First-principles data

amorphous InGaZnO4, O atom (bonded to 1 In, 2 Ga and 1 Zn; 2.47 Å from the defect) at an O vacancy holding one H (charge -1; as H on metal; the missing O was bonded to 1 In, 1 Ga and 1 Zn; nearest metals In at 1.5 Å, Ga at 1.6 Å, Ga at 2.6 Å, Ga at 3.5 Å and Ga at 3.6 Å) | HSE06 on r²SCAN geometries (remark: such values missed their lab check; a learned potential made the glass; the structure isn't a minimum in HSE06; metals trap two of the electrons, and in HSE06 such forms are almost never as stable as charge +1) | nuclear quadrupole coupling constant C_Q of ¹⁷O 1.82 MHz